Computed values

When SnGeSiO6 in P312 is calculated with HSE, the lattice parameter along the a axis is 4.751 Å, the unit-cell edge length c is 4.395 Å, the crystallographic density D$_x$ is 6.097 g/cm^3 and the average nearest-neighbor distance is 1.824 Å.
We ran r²SCAN on Sn$_2$GeSTe$_2$ in P3m1, no. 156 (under 2 GPa) and found that its lattice parameter along the a axis is 4.213 Å, its unit-cell edge length c is 10.63 Å, its crystallographic density D$_x$ is 6.072 g/cm^3, its average nearest-neighbor distance is 2.857 Å, its min. S–1NN distance is 2.744 Å and its d$_{max}$ from S to its first coordination shell is 2.988 Å.
When Ti4TaV3Mn2 in Amm2 is calculated with r²SCAN, the lattice parameter along the a axis is 4.345 Å, the cell parameter along the b axis is 4.345 Å, the unit-cell edge length c is 15.37 Å, the crystallographic density D$_x$ is 7.268 g/cm^3, the average nearest-neighbor distance is 2.555 Å and the min. V–1NN distance is 2.499 Å.
When V$_3$Ta$_2$ in Fmmm, no. 69 (under 4 GPa) is calculated with r²SCAN, the lattice parameter along the a axis is 3.154 Å, the cell parameter along the b axis is 4.515 Å, the unit-cell edge length c is 21.02 Å, the crystallographic density D$_x$ is 11.43 g/cm^3, the average nearest-neighbor distance is 2.538 Å and the min. Ta–1NN distance is 2.680 Å.